First-principles data

| formula | case | method | maximum eigenvalue of the atom's 3×3 on-site Hessian block (all other atoms frozen) [eV/Å²] | self-force constant along the middle principal axis with the rest of the lattice frozen [eV/Å²] | smallest eigenvalue of the on-site force-constant matrix with all other atoms held fixed [eV/Å²] |
|---|---|---|---|---|---|
| 4H-silicon carbide | N interstitial defect paired with a P atom occupying a Si lattice site (N_i–P_Si), 4H polytype, charge +1, C1 symmetry, atom: the defect's P, with 4 C as neighbours | r2SCAN meta-GGA | 40.1 | 31.3 | 29.9 |